Computed values

Crystal, Symmetry, System, Method, Result
orthorhombic Sc2ZrAuCu2Al3, Amm2, -, PBEsol, lowest optical phonon at the zone centre (negative if imaginary) 109.2 cm⁻¹; electron-phonon coupling constant λ 0.411; electrons' mean free path at 300 K 3.492 nm
hexagonal Mg2LaHgP3 (magnesium lanthanum mercury phosphide), P63/mmc, -, PBEsol, lowest optical phonon at the zone centre (negative if imaginary) 10.82 cm⁻¹
monoclinic intermetallic TaNbPt2, C2/m, "+2.4% biaxial strain in the (001) plane, other dimensions held", r2SCAN, lowest optical phonon at the zone centre (negative if imaginary) 49.48 cm⁻¹
hexagonal intermetallic SrCuSn, P63/mmc, -, PET-MAD-S 1.6 (machine-learned potential), lowest optical phonon at the zone centre (negative if imaginary) 56.41 cm⁻¹